* amorphous SiO2 bearing 4.1 OH groups per square nanometer, F atom (in F3W; bonded to W; accepting an H bond from O; one of 3 alike) of the adsorbed product of the step O-H* + (O)2WF4* → (O)3WF3* + HF (earlier: WF6 binds at O-H and loses F as HF, then the grafted group loses F as HF to another O-H), coverage 0.69 per nm²: r²SCAN on r²SCAN+rVV10 geometries (remark: one small patch, and a learned potential made the glass; the surface is metastable, as it has a lower form; the product may have lower forms) ground-state Bader charge of F -0.64 e, Bader charge on F in the core-hole state, including the charge of the hole 0.03 e, adsorbate Bader electron gain in the core-hole state (overstates charge transfer) 0.34, range of initial-state F 1s core-level shifts among like atoms (max − min) 0.12 eV
* A-type La2O3, W_i defect: r2SCAN Q_Bader(W), q = +6 3.11 e, Q_Bader(W), q = +4 2.37 e, Q_Bader(W), q = +2 1.70 e, Q_Bader(W), q = +1 1.27 e, Q_Bader(W), q = 0 0.98 e
* isolated neutral Y–Hf atom pair, lowest electronic state found, relative to the separate atoms: scalar-relativistic PBE0 (remark: not checked against measurements) interatomic potential energy U(r) at r = 0.8 Å 574.2 eV, interatomic potential energy U(r) at r = 0.9 Å 352.9 eV, interatomic potential energy U(r) at r = 1 Å 220.5 eV
* wurtzite GaN (P6_3mc, no. 186), Au_i defect, in its lowest form at each charge: HSE06 (remark: not checked against measurements) variation in defect formation energy with Fermi level at the top of the valence band, charge state +1, isotropic volume change of -1.5% 437 meV, variation in defect formation energy with Fermi level at the top of the valence band, charge state +1, isotropic volume change of +1.5% -423 meV, formation enthalpy change of the defect in charge state +1 with -2% equibiaxial strain in the (001) plane, Fermi energy at the valence-band edge 724 meV, formation enthalpy change of the defect in charge state +1 with +2% equibiaxial strain in the (001) plane, Fermi energy at the valence-band edge -693 meV, strain-induced shift in formation energy for the lowest-energy defect orientation, uniaxial stress along [100], -1% strain, q = +1, E_F = E_VBM 115 meV, strain-induced shift in formation energy for the lowest-energy defect orientation, uniaxial stress along [100], +1% strain, q = +1, E_F = E_VBM -132 meV
* gaseous MoCl2(NCMe)2⁻, quartet, anion of: bis(acetonitrile)dichloromolybdenum: B2GP-PLYP-D3(BJ)//ωB97X-D3(BJ) (remark: the doublet is spin-contaminated, so the true gap may differ much; a ground state's spin is unsure; the ion is at best metastable) electronic energy of the doublet relative to the quartet 0.59 eV
* the reaction RuH(PF2)2(PF3)* → RuH(PF2)2* + PF3* on Ru(0001): harmonic transition-state theory on r²SCAN+rVV10//rev-vdW-DF2 (remark: the same calculation in rev-vdW-DF2 missed its lab check on barriers; only an estimate, as no saddle converged) log₁₀ of the forward rate constant k_f (s⁻¹) at 200 °C -1.4, log₁₀ of the forward rate constant k_f (s⁻¹) at 300 °C 1.1, log₁₀ of the forward rate constant k_f (s⁻¹) at 400 °C 2.9, log10 of the backward rate constant in site⁻¹ s⁻¹ at 300 °C and unit coverages 0.8
* monoclinic HfO2, (C_O + C_O) complex, charge -1, spin 1/2, on the O site with 4 Hf at a mean 2.20 Å and the O site with 3 Hf at a mean 2.08 Å, about C1 symmetry, nucleus: Hf with 6 O at 2.02 to 2.51 Å and 1 C at 2.23 Å, 2.23 Å from the atom with the most spin: DD-PBE0 on HSE06 geometries (remark: hardly checked against measurements for such a metal; the orbital term is left out, and may be large; the isotropic part lacks core polarization) isotropic hyperfine coupling constant of ¹⁷⁷Hf -26.1 MHz, axial part (A∥ − A_iso)/2 of the ¹⁷⁷Hf hyperfine tensor 2.79 MHz
* amorphous mixed oxide of indium, gallium and zinc in the atomic proportions 1:1:4, O atom (bonded to 4 Zn; to 1 In and 3 Zn without the defect; 3.55 Å from the defect) at an O vacancy holding one H (charge +1; as H on metal; the missing O was bonded to 4 Zn; nearest metals Zn at 2.0 Å, Zn at 2.0 Å, Zn at 2.0 Å, Zn at 3.0 Å and Zn at 3.4 Å): LAK on r²SCAN geometries (remark: such values missed their lab check; a learned potential made the glass) ¹⁷O C_Q -1.50 MHz
* C (Fd-3m, no. 227), Si_i defect, charge -1, 1 unpaired electron, no free-carrier scattering: HSE06 (partly with r²SCAN force constants) + T-matrix and Boltzmann transport (remark: the same calculation in r2SCAN missed its lab check on dopants that give free carriers; leaves out scattering by the defect's spin or reorientation; rough, as it's largely extrapolated to long waves; from a small supercell, whose images affect the defect strongly) κ_lat(300 K) at a defect concentration of 1×10²¹ cm⁻³ 203 W/(m·K)
* gas-phase reaction ZrCl3(OtBu) → ZrCl3(OH) + Me2C=CH2: transition-state theory on r²SCAN-D4//PBE0-D3(BJ) (remark: not checked against measurements) log10 of the high-pressure-limit rate constant in s⁻¹ at 200 °C -6.1, log10 of the high-pressure-limit rate constant in s⁻¹ at 300 °C -2.6, log10 of the high-pressure-limit rate constant in s⁻¹ at 400 °C -0.1
* polar orthorhombic (Pca21) HfO2 with Y on 6.25% of the cation sites and compensating vacancies on 1.56% of the O sites, (111) film at +3% biaxial strain, one quasi-random Hf30Y2O63 cell, single domain, axis 1 the long one and 3 along the polarization as counted from fluorite: LDA (remark: not checked against measurements; functionals disagree widely) effective piezoelectric coefficient d33,f of a clamped film along the film normal 1.99 pm/V
* bare Ru(0001) versus AlN(0001), with NH2 on three in four of the top Al atoms and NH3 on the rest, initial uptake of tricarbonyl(2,3-dimethylbutadiene)ruthenium with no inhibitor, precursor at 10 Pa: transition-state theory on rev-vdW-DF2//r²SCAN+rVV10 (no better than guessing on published processes) (remark: this method missed its lab check on sticking probabilities; first steps on ideal surfaces, not a film's selectivity; this approach missed its lab check on selectivity; uptake on AlN may be too low; uptake on Ru(0001) may be too high) log10 of the uptake selectivity for Ru(0001) over AlN (ratio of rates) at 150 °C 20.1, log10 of the uptake selectivity for Ru(0001) over AlN (ratio of rates) at 250 °C 17.0, log10 of the uptake selectivity for Ru(0001) over AlN (ratio of rates) at 350 °C 14.8